Ta in place of Hf paired with N in place of O at the 180° domain wall on (100) in polar orthorhombic (Pca21) HfO2, with the tetragonal pattern reversed and the polar layers in register, charge 0, defect at (0, 0, 0) and (0.25, -0.25, 0.25) of the non-polar parent's cell, 3-fold O site, one defect per 51 Å² of wall
functional: PBEsol on r2SCAN+rVV10 geometries
remark: not checked against measurements
size of its energy difference between the two domains: 0.001 eV

Al on the Zr sublattice paired with a missing O atom at the 180° ferroelectric domain wall on (010) in polar orthorhombic (Pca2₁) ZrO2, sign change of the tetragonal order parameter at a locally Pbca wall, polar sheets in register, charge +1 defect at (x, y, z) = (0, 0, 0) and (-0.25, -0.25, -0.25) of the nonpolar parent cell, 3-fold O site, one such defect every 54 Å² of wall
functional: r2SCAN+rVV10
remark: not checked against measurements; the defect partly reverses its neighbours; the defect changes its form as the wall passes; uncorrected for its images' field, which can attract the wall
size of its energy difference between the two domains: 0.408 eV

W in place of Hf at the 180° domain wall on (100) in polar orthorhombic (Pca21) HfO2, with the tetragonal pattern kept and the polar layers in register, charge +2, defect at (0, 0, 0) of the non-polar parent's cell, one defect per 51 Å² of wall
functional: PBEsol on r2SCAN+rVV10 geometries
remark: not checked against measurements; uncorrected for its images' field, which can attract the wall
size of its energy difference between the two domains: 0.007 eV

a vacancy of O at the head-to-tail 90° domain wall on (011) in polar orthorhombic (Pca21) HfO2, a twin that exchanges b and c, by the operation (a,c,b), charge 0, defect at (0.25, 0.75, 0.25) of the non-polar parent's cell, O site 3-fold in one domain and 4-fold in the other, one defect per 74 Å² of wall
functional: r2SCAN+rVV10
remark: not checked against measurements
size of its energy difference between the two domains: 0.275 eV